DFT results

| Compound | System | Functional | Remark | Result |
|---|---|---|---|---|
| outward migration of fluorine at the Rh(211) stepped surface | 1.4 at./nm² of F, subsurface-to-surface migration between the most stable sites, starting depth up to 2.15 Å | rev-vdW-DF2 | not checked against measurements; a host atom moved far off its site; the saddle leads to a state with a displaced host atom | overall activation energy (no ZPE) 0.01 eV; shift in activation energy due to zero-point vibrations -0.01 eV; kinetic prefactor (300 °C) 4.2e+12 s⁻¹ |
| Pd(111) with 3.8 Cl per nm² on its terrace | etch step *PdCl + *Cl → PdCl2(g) (the Pd is an adatom, and takes Cl from the terrace), 1.05 nm² cell | RPBE//r2SCAN+rVV10 | not checked against measurements; its electronic state is in doubt; the open-shell product is less sure; the saddle may be that of another motion | overall barrier including desorption (largest rise from any state to a later one) 2.02 eV |